{"formula": "a-SiO₂ with an OH site density of 4.1 sites/nm²", "case": "dicarbonyl(cyclopentadienyl)(ethyl)ruthenium adsorbed on a full inhibitor layer of bis(dimethylamino)dimethylsilane (bound by SiMe2(NMe2)2 + H* → SiC4H12N* + C2H7N; 2.1 per nm²), supercell area of 1.45 nm²", "xc": "transition-state theory on HSE06-D3(BJ)//r2SCAN+rVV10", "remark": "not checked against measurements; one patch of a glass that a learned potential made; the slab has a lower form; with estimated vibrations", "Arrhenius activation energy for molecular desorption (250 °C) [eV]": 0.69, "common logarithm of k_des in s⁻¹ for the molecularly adsorbed species leaving intact at 150 °C": 9.7, "common logarithm of k_des in s⁻¹ for the molecularly adsorbed species leaving intact at 250 °C": 11.3, "common logarithm of k_des in s⁻¹ for the molecularly adsorbed species leaving intact at 350 °C": 12.4}